Calculated properties

[PBEsol] Zn dopant at the coincidence-matched Ru(0001)–Ti(0001) heterointerface, one solute per 1.01 nm² of interface, lattice-matched at 16:13 surface cells with a 13.9° twist, mismatch strain of 2.2% and 2.2% taken up by Ti (remark: the same calculation in r2SCAN missed its lab check; an idealized interface, with no sites tried inside the Ti; the conductor would break within itself first): Rice-Wang change in cleavage work per impurity atom (negative when embrittling), impurity left on the Ru side of the cleaved interface = -0.74 eV
[r²SCAN] 4H-silicon carbide, pair made of a C-on-Si antisite defect and a substitutional vanadium impurity at the Si site, 4H polytype, charge -1, C1 symmetry, local vibrational mode: the 2nd highest of 5 found about its light atoms, mostly of atoms other than the defect's C, in a phonon gap (remark: the defect has a further local mode, which wasn't calculated): fractional contribution to the mode kinetic energy from one C neighbor 1.67 Å from the defect's C = 0.31, fractional contribution to the mode kinetic energy from one C neighbor 1.70 Å from the defect's C = 0.11, fractional contribution to the mode kinetic energy from one C neighbor 1.69 Å from the defect's C = 0.09, fraction of the mode's kinetic energy localized on the defect's C atom = 0.04, mode KE fraction on one nearby C = 0.03
[r²SCAN+rVV10 with HSE06 band edges] α-germanium selenide, Mn in an interstitial position (Mn_i), optimal growth conditions for doping, Mn at -1.54 eV on a chemical-potential scale where the pure element is 0 (remark: a lower state may be missing; not checked against measurements): energy of formation for net charge +3 with the electron chemical potential at the VBM = 1.15 eV, energy of formation for net charge +2 with the electron chemical potential at the VBM = 0.98 eV, energy of formation for net charge +1 with the electron chemical potential at the VBM = 1.71 eV, energy of formation for net charge 0 with the electron chemical potential at the VBM = 2.41 eV, energy of formation for net charge -2 with the electron chemical potential at the VBM = 5.23 eV, energy of formation for net charge -3 with the electron chemical potential at the VBM = 7.08 eV
[DD-PBE0 on HSE06 geometries] diamond cubic silicon, pair made of a substitutional Pt atom and a substitutional Se atom (Pt_Si–Se_Si), charge 0, spin 1, about C3v symmetry, nucleus: Si with 1 Pt at 2.32 Å and 3 Si at 2.34 to 2.36 Å, 2.32 Å from the atom with the most spin, mean of 3 alike (remark: the ground state is unsure; sensitive to the k-mesh): integrated spin magnetization in the atom's Voronoi volume = 0.194 electrons
[r²SCAN] a Ga dangling bond (backed by three N) near the interface of Al2O3 on Al0.25Ga0.75N(0001), 0.9 Å into the Al0.25Ga0.75N from interface 1, the Ga face, (0001), of Al0.25Ga0.75N against Al2O3, total charge 0, reaction: among the atoms of Ga-F + H2O, a step that breaks Ga-F, O-Al, Al-F and O-H and forms O-H, Al-O and Al-F (remark: one path at one site in one model; a more direct path may be much lower; the reactants have a lower arrangement; not checked against measurements): ΔE‡ (forward) = 0.86 eV
[HSE06] wurtzite aluminum nitride, pair made of a substitutional Si impurity at the Al site and a substitutional Ti impurity at the Al site (Si_Al–Ti_Al), charge +1, spin 1/2, about C1 symmetry, nucleus: Al with 4 N at 1.88 to 1.90 Å, 3.02 Å from the atom with the most spin: integrated spin magnetization in the atom's Voronoi volume = 0.004 electrons, N_s↑ − N_s↓ in the atom's PAW sphere = 0.002 electrons, p-orbital spin population in the atom's PAW sphere = 0.001 electrons, N_d↑ − N_d↓ in the atom's PAW sphere = 0.001 electrons
[transition-state theory on r²SCAN+rVV10] a-SnO2, reaction Sn-O + CH3OH → Sn-OCH3 + H-O of one molecule with one Sn-O bond, single reaction site chosen for low E_product, 2.09 Å bond, first shell of attacked Sn: 6 O, of leaving O: 3 Sn, θ at O = 106° and 124° relative to the bond (remark: not checked against measurements; a learned potential made the glass; other bonds change too; the search is unsure in glasses with a metal; includes the molecule's move from another atom, where it may react more easily; a higher saddle may lie on the way; no tunnelling or back reaction): log10(k/s⁻¹) at 400 °C, with the molecule already next to the bond = 4.8, log10(k/s⁻¹) at 900 °C, with the molecule already next to the bond = 8.7
[r²SCAN] non-crystalline In–Ga–Zn oxide with [In]:[Ga]:[Zn] = 2:1:3, Zn atom (bonded to 4 O; to 5 O without the defect; 2.36 Å from the defect) at an O vacancy holding one H (charge -1; as H on metal; the missing O was bonded to 3 In and 1 Zn; nearest metals In at 2.0 Å, Zn at 2.4 Å, In at 2.4 Å, In at 2.5 Å and Zn at 2.9 Å) (remark: not checked against measurements; a learned potential made the glass; metals trap two of the electrons, and in HSE06 such forms are almost never as stable as charge +1; includes a lasting rearrangement of the glass; without the cell's charged background, about 0.2 eV higher per unit of positive charge; with the core hole its sign may differ): Zn 1s binding energy shift in the initial-state approximation, relative to the Zn mean in the pristine film = -0.07 eV, defect-induced initial-state shift in the Zn 1s binding energy of the same atom = 0.14 eV